Calculated properties

Within HSE06+D3(BJ)//r2SCAN+rVV10, monolayer WSe2 (remark: a thin slab's edges, which may be those of its other face) is found to have a valence band maximum relative to the vacuum level of -5.48 eV and a conduction band minimum relative to the vacuum level of -3.44 eV.
Within r2SCAN molecular dynamics, a recoiling Si atom in Si (Fd-3m) (T = 0 K, 144 atoms, CN = 4 (Si), initial velocity along [0.77 -1 0.16], 43° off the PKA→bonded neighbor vector, impact parameter b = 0.7 Å to Si 3.8 Å ahead) is found to have a largest single-atom E_kin excluding the struck atom, following a recoil of 6.91 eV of 2.5 eV, a largest single-atom E_kin excluding the struck atom, following a recoil of 8.29 eV of 2.1 eV, a largest single-atom E_kin excluding the struck atom, following a recoil of 9.95 eV of 2.7 eV, a largest single-atom E_kin excluding the struck atom, following a recoil of 11.9 eV of 3.7 eV, a largest single-atom E_kin excluding the struck atom, following a recoil of 13.1 eV of 2.3 eV and a largest single-atom E_kin excluding the struck atom, following a recoil of 14.3 eV of 1.8 eV.
Within DFT-r2SCAN, H interstitial in amorphous Ga-Zn-O (Ga:Zn = 1:5) (q = -1, H attached to an O that binds Ga at 1.93 Å, Zn at 2.12 Å and Zn at 2.37 Å, with the second-nearest O 1.99 Å from H) (remark: a learned potential made the glass; this method's wavenumbers just missed their lab check) is found to have a harmonic O–H bond-stretching wavenumber of 3438 cm⁻¹, an O–H distance of 0.979 Å and a Bader charge on H of 0.59 e.
Within HSE06 on r2SCAN geometries, a Zn atom (bonded to 4 O; 3.98 Å from the defect) at an O vacancy (charge +2; the missing O was bonded to 1 In, 1 Ga and 2 Zn; nearest metals Zn at 1.9 Å, In at 2.4 Å, Zn at 2.8 Å, Ga at 2.8 Å and Ga at 3.6 Å) in a-In–Ga–Zn–O with cation ratio In:Ga:Zn = 2:1:1 (remark: such values missed their lab check; a learned potential made the glass; includes a lasting rearrangement of the glass) is found to have a QCC C_Q for Zn-67 of 13.4 MHz.
Within RPBE-D3(0) on r2SCAN+rVV10 geometries, one Ne atom on free-standing graphene with a six-atom hole (one ring) (remark: r2SCAN+rVV10 missed its lab check on the few such cases measured) is found to have a physisorption energy E_phys (negative if exothermic) of -0.045 eV.
Within r2SCAN-D4//ωB97X-D3(BJ), the gas-phase dissociative ionization e⁻ + ZrCl(OEt) → Zr(OEt) + Cl⁺ + 2 e⁻ (remark: not checked against measurements; a ground state's spin is unsure) is found to have an Eth (thermochemical, 0 K) of 18.41 eV.
the gas-phase ligand exchange TaF5 + Al(CH3)2Cl → TaClF4 + Al(CH3)2F was studied in ωB97X-D3(BJ), where its length of the newly formed Ta–Cl bond in the first product equals 2.27 Å, its Mayer bond order (MBO) of the newly formed Ta–Cl bond in the first product equals 1.19, its Hirshfeld charge of Ta in the first product equals 0.93 e, its Al–F internuclear separation for the new bond in the second-listed product equals 1.67 Å, its second-product Mayer bond order for the newly created Al–F bond equals 1.06 and its Hirshfeld charge on Al in the second product equals 0.65 e.
Within r2SCAN with half a core hole, an O atom (of a hydroxyl; neighbours In at 2.23 Å (which has 5 O), In at 2.26 Å (5 O), Zn at 2.37 Å (4 O); H at 0.966 Å; 0.97 Å from the defect) at interstitial H (charge +1; as a hydroxyl; nearest metals In at 2.7 Å, In at 2.8 Å, Zn at 2.9 Å, In at 3.2 Å and In at 3.6 Å) in low-density amorphous InGaZnO₄ (4.75 g/cm³) (broadening of 1 eV, energy axis shifted so the ZnO peak matches experiment) (remark: not checked against measurements; a learned potential made the glass; includes a lasting rearrangement of the glass) is found to have an oxygen K-edge photoabsorption cross section at peak 1 of 2 of 1.27 Mb and an absolute height of the 2nd of 2 peaks in the oxygen K-edge absorption spectrum of 0.82 Mb.
An In atom (bonded to 5 O and 1 H; to 6 O without the defect; 1.96 Å from the defect) at an O vacancy holding one H (charge +1; as H on metal; the missing O was bonded to 3 In and 1 Ga; nearest metals In at 2.2 Å, In at 2.3 Å, Zn at 2.8 Å, In at 2.8 Å and Ga at 3.3 Å) in amorphous In-Ga-Zn oxide (In:Ga:Zn = 4:1:1) was studied in HSE06 on r2SCAN geometries (remark: such values missed their lab check, which had only other elements; a learned potential made the glass), where its indium-115 quadrupolar coupling C_Q equals 114 MHz.
Within DFT-HSE06, Pd_N defect in a freestanding h-BN monolayer is found to have a lowest-energy charge state for a mid-gap Fermi level of 0.00 e, a highest thermodynamically stable charge state of 1 e and a lower limit of the stable charge-state range of -1 e.
The point defect Cu(Ge) in tetragonal GeO₂ (charge -1, spin 1, about D2h symmetry, nucleus: Cu with 6 O at 1.94 to 1.96 Å, part of the defect and with the most spin) was studied in r2SCAN on HSE06 geometries (remark: not checked against measurements), where its ⁶³Cu quadrupole coupling constant CQ equals -9.20 MHz.
The initial uptake of MoO2Br2 after the inhibitor aniline (100 Pa; a layer with a one-molecule gap in each cell wherever it stays) on bare TiN(100) versus amorphous SiO2 with 4.1 OH per nm² (precursor at 10 Pa) was studied in transition-state theory on optB88-vdW//r2SCAN+rVV10 (no better than guessing on published processes) (remark: r2SCAN+rVV10 missed its lab check on sticking probabilities; first steps on ideal surfaces, not a film's selectivity; one patch of a glass that a learned potential made; the limits are for a further step that takes 1 s or no time; the slab has a lower form; this approach missed its lab check on selectivity; uptake on TiN(100) may be too high), where its lower limit of log10 of the uptake rate on TiN(100) over that on SiO₂ at 250 °C equals 2.3, its lower limit of log10 of the uptake rate on TiN(100) over that on SiO₂ at 400 °C equals 2.9, its lower limit of log10 of the uptake rate on TiN(100) over that on SiO₂ at 550 °C equals 3.2, its upper end of the estimated range of log10 of the TiN(100)-to-SiO₂ uptake rate ratio at 250 °C equals 5.2, its upper end of the estimated range of log10 of the TiN(100)-to-SiO₂ uptake rate ratio at 400 °C equals 5.1 and its upper end of the estimated range of log10 of the TiN(100)-to-SiO₂ uptake rate ratio at 550 °C equals 5.1.
Within scalar-relativistic PBE0, an isolated He⁰–Li⁰ atom pair (lowest state found, impact parameter b = 0, vs. Ecm) (remark: not checked against measurements) is found to have a classical turning point at 1 eV of 1.290 Å, a classical turning point at 3 eV of 1.026 Å, a classical turning point at 10 eV of 0.769 Å, a classical turning point at 30 eV of 0.540 Å, a classical turning point at 100 eV of 0.3027 Å and a classical turning point at 300 eV of 0.1511 Å.
Within r2SCAN ΔSCF on r2SCAN+rVV10 geometries, an N atom (in C3H9AlN; bonded to 3 C and Al) of reacted AlH3(NMe3) (split into C3H11AlN (on O and Ru) and H (on Ru)) on Ru(0001), with a quarter layer of O in hcp hollows (2×2) (coverage 0.99 per nm²) (remark: not checked against measurements; other products may be lower) is found to have an initial-state part of the N 1s shift (relative to N bonded to 3 C and Al in gaseous AlH3(NMe3), after adding the adsorbate-free surface's work function) of 1.84 eV.
Hᵢ-F(O) in ZrHfO₄ (Pc) (polar orthorhombic phase, Hf and Zr in alternate (001) planes, charge -1, spin 1/2, on the O site with 1 Hf and 2 Zr at a mean 2.11 Å, about C1 symmetry, nucleus: Hf with 7 O at 2.04 to 2.25 Å, 3.45 Å from the atom with the most spin) was studied in DD-PBE0 on HSE06 geometries (remark: this charge is never the stable one), where its atomic spin population (Voronoi partitioning) equals 0.006 electrons.
Br on O's site at the I2 stacking fault on (0001) in ZnO (P6₃mc) (defect charge of +1) was studied in PBEsol on r2SCAN geometries (remark: not checked against measurements), where its dopant segregation energy at the site closest to the fault plane, taken from the side of the polar fault with the lower dopant energy, negative values meaning segregation is favored equals -0.007 eV and its minimum segregation energy over sites near the planar fault, for the side of the polar fault on which the defect has the lower energy, negative if bound to the fault equals -0.025 eV.